First-principles data

- TiHf2N3 (R32, no. 155): PBEsol ρ 11.20 g/cm³, average nearest-neighbor distance ⟨d_NN⟩ 2.207 Å, a 5.217 Å, cell length c 8.433 Å, mean interatomic distance between titanium and its 6 nearest neighbouring atoms 2.228 Å, mean interatomic distance between hafnium and its 6 nearest neighbouring atoms 2.240 Å
- Al4As3P (Cm, no. 8): PBEsol ρ 3.389 g/cm³, average nearest-neighbor distance ⟨d_NN⟩ 2.417 Å, a 14.75 Å, b 3.974 Å, cell length c 6.874 Å, ∠(a, c) of the conventional cell 117.8 deg
- ZrHfPb2O6 (Imm2, no. 44): r²SCAN ρ 8.968 g/cm³, average nearest-neighbor distance ⟨d_NN⟩ 2.099 Å, a 5.860 Å, b 8.250 Å, cell length c 5.976 Å, mean interatomic distance between zirconium and its 6 nearest neighbouring atoms 2.110 Å
- InAl2Sc9N12 (C2/m, no. 12): PBEsol ρ 4.731 g/cm³, average nearest-neighbor distance ⟨d_NN⟩ 2.172 Å, a 5.440 Å, b 9.422 Å, cell length c 10.31 Å, ∠(a, c) of the conventional cell 100.1 deg
- InGaO3 (R3): PBEsol ρ 6.657 g/cm³, average nearest-neighbor distance ⟨d_NN⟩ 2.003 Å, a 5.352 Å, cell length c 14.03 Å, mean interatomic distance between gallium and its 6 nearest neighbouring atoms 2.025 Å
- Si2GeC (P3m1, no. 156): PBE ρ 3.782 g/cm³, average nearest-neighbor distance ⟨d_NN⟩ 2.048 Å, mean interatomic distance between carbon and its 4 nearest neighbouring atoms 2.030 Å, mean interatomic distance between germanium and its 4 nearest neighbouring atoms 2.315 Å
- Ga3InO6 (R3, no. 146): PBEsol ρ 6.686 g/cm³, average nearest-neighbor distance ⟨d_NN⟩ 1.956 Å, a 5.136 Å, cell length c 13.70 Å, mean interatomic distance between gallium and its 6 nearest neighbouring atoms 2.017 Å, mean interatomic distance between indium and its 6 nearest neighbouring atoms 2.178 Å
- MgZn3Ge2Si2N8 (P1): r²SCAN ρ 5.085 g/cm³, average nearest-neighbor distance ⟨d_NN⟩ 1.843 Å, a 5.095 Å, b 5.349 Å, cell length c 6.398 Å, mean interatomic distance between zinc and its 4 nearest neighbouring atoms 2.048 Å
- HgCdMgO3 (Cm, no. 8): r²SCAN ρ 7.084 g/cm³, average nearest-neighbor distance ⟨d_NN⟩ 2.064 Å, a 15.23 Å, b 3.432 Å, cell length c 7.098 Å, ∠(a, c) of the conventional cell 103.2 deg
- TiMg2SiO6 (Cm, no. 8): PBE ρ 3.628 g/cm³, average nearest-neighbor distance ⟨d_NN⟩ 1.846 Å, a 11.16 Å, b 2.899 Å, cell length c 6.472 Å, ∠(a, c) of the conventional cell 105.4 deg
- Cd2TeS (P-4m2, no. 115): PBE ρ 5.167 g/cm³, average nearest-neighbor distance ⟨d_NN⟩ 2.669 Å, mean interatomic distance between tellurium and its 4 nearest neighbouring atoms 2.825 Å, mean interatomic distance between sulfur and its 4 nearest neighbouring atoms 2.617 Å
- TiC2O6 (C222): PBEsol ρ 2.725 g/cm³, average nearest-neighbor distance ⟨d_NN⟩ 1.421 Å, a 4.243 Å, b 8.979 Å, cell length c 5.371 Å, mean interatomic distance between carbon and its 4 nearest neighbouring atoms 1.389 Å
- OsRu3P8 (C2/m): PBEsol ρ 7.145 g/cm³, average nearest-neighbor distance ⟨d_NN⟩ 2.272 Å, a 10.20 Å, b 5.750 Å, cell length c 5.874 Å, ∠(a, c) of the conventional cell 90.03 deg
- Sn2GeSi3C6 (P-62m, no. 189): rVV10 ρ 3.769 g/cm³, average nearest-neighbor distance ⟨d_NN⟩ 1.886 Å, a 5.755 Å, cell length c 7.164 Å, mean interatomic distance between germanium and its 3 nearest neighbouring atoms 1.793 Å, mean interatomic distance between tin and its 3 nearest neighbouring atoms 1.984 Å
- YIn3N4 (Pm-3m): r²SCAN ρ 7.668 g/cm³, average nearest-neighbor distance ⟨d_NN⟩ 2.366 Å, a 4.732 Å, mean interatomic distance between yttrium and its 6 nearest neighbouring atoms 2.366 Å, mean interatomic distance between indium and its 6 nearest neighbouring atoms 2.366 Å
- Al2In2AsSb3 (Amm2, no. 38): PBEsol ρ 4.977 g/cm³, average nearest-neighbor distance ⟨d_NN⟩ 2.629 Å, a 4.390 Å, b 8.843 Å, cell length c 12.44 Å, mean interatomic distance between aluminum and its 4 nearest neighbouring atoms 2.638 Å